DFT results

1. dicobalt hexacarbonyl tert-butylacetylene adsorbed on bare rutile TiO2(110), coverage 0.65 per nm², intact: RPBE-D3//r²SCAN+rVV10 (remark: not checked against measurements; depends on the slab's thickness) E_ads (negative for stable adsorption) -0.87 eV
2. adsorbed Al(CH3)2Cl on the aluminum-terminated (110) surface of Al3Ti already bearing 3.6 CH3CH(CH3)O per square nanometer, A = 1.4 nm²: RPBE//rev-vdW-DF2 (remark: the same calculation in rev-vdW-DF2 missed its lab check on clean surfaces; the layer rearranges into a higher form than its reference, and a lower one may exist; an adsorbed state may be short-lived) adsorption energy (negative values indicate binding) 0.75 eV
3. MoO2Cl2 on AlN(10-10) with NH2 on all top Al sites and H on all top N sites, one per site, adsorbed as the whole molecule, 1.08 per square nanometre: rev-vdW-DF2//r²SCAN+rVV10 (remark: not checked against measurements) E_ads (negative for stable adsorption) -1.36 eV
4. aniline adsorbed on fluorinated rutile GeO2(110), with 5.6 terminal F and 5.6 bridging F per nm², coverage 0.93 per nm², intact: rev-vdW-DF2//r²SCAN+rVV10 (remark: not checked against measurements; the gap nearly closes, so it's sensitive to the cell and method; depends on the slab's thickness) E_ads (negative for stable adsorption) -1.12 eV
5. CH3CN on Al/Co-terminated CoAl(110) with 14.3 preadsorbed Al atoms/nm², A = 0.91 nm²: r²SCAN+rVV10//rev-vdW-DF2 (remark: the same calculation in rev-vdW-DF2 missed its lab check on clean surfaces; the slab's lower magnetic state isn't used) adsorption energy (negative values indicate binding) -1.49 eV, ΔΔE_ads vs. clean surface (positive = weaker binding) 1.02 eV
6. N2O adsorbed on the Ir(111) surface precovered with 7.8 × 10^14 CO/cm², A = 1.03 nm²: RPBE//rev-vdW-DF2 (remark: the same calculation in rev-vdW-DF2 missed its lab check on clean surfaces; the layer rearranges into a higher form than its reference, and a lower one may exist) adsorption energy (negative values indicate binding) 1.12 eV, ΔΔE_ads vs. clean surface (positive = weaker binding) 0.86 eV
7. Cl2 adsorbed on θ-TaN(0001) terminated by a complete layer of NH at the sites of the next N, adsorbed as the whole molecule, 1.12 per square nanometre: rev-vdW-DF2 (remark: not checked against measurements; an idealized termination; at best metastable, as a reacted form is lower in r2SCAN+rVV10) E_ads (negative for stable adsorption) -0.59 eV
8. AlCl3 adsorbed on Al-terminated RuAl(100) precovered with 5.6 Cl per nm², 1.07 nm² cell: optB88-vdW//rev-vdW-DF2 (remark: the same calculation in rev-vdW-DF2 missed its lab check on clean surfaces; the search may have missed a lower arrangement of the layer) adsorption energy (negative values indicate binding) -2.08 eV, ΔΔE_ads vs. clean surface (positive = weaker binding) 0.50 eV
9. OH on the α-quartz SiO2(10-10) surface with a vicinal silanol density of 7.6 per nm², adsorbed as the whole molecule, 0.76 per square nanometre: r²SCAN+rVV10 (remark: this method missed its lab check) E_ads (negative for stable adsorption) -0.52 eV
10. SiHCl3 on Ni/Si-terminated NiSi(111) with 6.9 preadsorbed Cl atoms/nm², A = 1.16 nm²: r²SCAN+rVV10//rev-vdW-DF2 (remark: the same calculation in rev-vdW-DF2 missed its lab check on clean surfaces) adsorption energy (negative values indicate binding) -0.40 eV, ΔΔE_ads vs. clean surface (positive = weaker binding) 0.03 eV
11. pyridine adsorbed on bare zinc-blende ZnS(110), coverage 0.82 per nm², intact: ωB97M-V//r²SCAN+rVV10 (remark: the same calculation in r2SCAN+rVV10 missed its lab check) E_ads (negative for stable adsorption) -1.32 eV
12. Hf(NMe2)4 adsorbed on amorphous Si3N4 with 4.3 F and 4.3 NH per nm², adsorbed as the whole molecule, 0.86 per square nanometre: r²SCAN+rVV10 (remark: not checked against measurements; one small patch, and a learned potential made the glass; the surface is metastable, as it has a lower form) E_ads (negative for stable adsorption) -1.39 eV
13. RhH(CO)4 adsorbed on the Rh(111) surface precovered with 6.0 × 10^14 CO/cm², A = 1.01 nm²: r²SCAN+rVV10//rev-vdW-DF2 (remark: the same calculation in rev-vdW-DF2 missed its lab check on clean surfaces; a ligand is bound by another atom than usual; an adsorbed state may be short-lived; it may split as it lands; the slab's lower magnetic state isn't used) adsorption energy (negative values indicate binding) -3.94 eV
14. (CH3)3CNH2 adsorbed on Mo(110) with an Br precoverage of 5.3 nm⁻², A = 1.12 nm²: RPBE//rev-vdW-DF2 (remark: the same calculation in rev-vdW-DF2 missed its lab check on clean surfaces; the layer rearranges into a higher form than its reference, and a lower one may exist) adsorption energy (negative values indicate binding) 0.29 eV, ΔΔE_ads vs. clean surface (positive = weaker binding) 0.65 eV
15. SiH(CH3)3 adsorbed on Ru(0001) with an Cl precoverage of 5.9 nm⁻², A = 1.02 nm²: RPBE//rev-vdW-DF2 (remark: the same calculation in rev-vdW-DF2 missed its lab check on clean surfaces) adsorption energy (negative values indicate binding) 0.40 eV
16. acetic acid adsorbed on fluorinated hexagonal La2O3(0001), with 15.0 F per nm², adsorbed as the whole molecule, 0.83 per square nanometre: HSE06-D3//r²SCAN+rVV10 (remark: not checked against measurements; one of several forms of this termination; the surface is metastable, as it has a lower form) E_ads (negative for stable adsorption) -1.11 eV